Task: estimate the r2SCAN+rVV10 result for GeSe₄Sn₃ (No. 6) ((001)-plane biaxial strain: +1%).
Answer: average electron effective mass 0.30 mₑ

Task: estimate the GLLB-SC result for Li5PS4Cl2 (Amm2) (+1% biaxial strain in the (001) plane).
Answer: average electron effective mass 1.24 mₑ

Q: What does GLLB-SC give for Mg2Cd4S3Se3 (P3m1)?
A: The average electron effective mass is 0.19 mₑ.

Task: estimate the PBE+rVV10L result for Ge₅Si₁₁ (No. 6) ((001)-plane biaxial strain: -0.5%).
Answer: average electron effective mass 0.27 mₑ